glassy Al2O3, sodium in an interstitial position; HSE (remark: this method failed its lab check; a learned potential made the glass; the carrier often lies away from the defect); standard deviation of the (+1/0) charge transition level above the VBM across sites 0.24 eV
glassy LaAlO3, oxygen vacancy; HSE (remark: this method failed its lab check; a learned potential made the glass); standard deviation of the (+2/+1) charge transition level above the VBM across sites 0.67 eV; standard deviation of the (+1/0) charge transition level above the VBM across sites 0.73 eV; standard deviation of the (0/-1) charge transition level above the VBM across sites 0.23 eV; standard deviation of the (-1/-2) charge transition level above the VBM across sites 0.33 eV; standard deviation of the (+2/0) charge transition level above the VBM across sites 0.63 eV; standard deviation of the (0/-2) charge transition level above the VBM across sites 0.14 eV
glassy Al2HfO5, lithium in an interstitial position; HSE (remark: this method failed its lab check; a learned potential made the glass; the carrier often lies away from the defect); standard deviation of the (+1/0) charge transition level above the VBM across sites 0.36 eV
glassy La2Si2O7, nitrogen-for-oxygen substitution; HSE (remark: this method failed its lab check; a learned potential made the glass); standard deviation of the (+1/0) charge transition level above the VBM across sites 0.64 eV; standard deviation of the (0/-1) charge transition level above the VBM across sites 0.28 eV; standard deviation of the (+1/-1) charge transition level above the VBM across sites 0.35 eV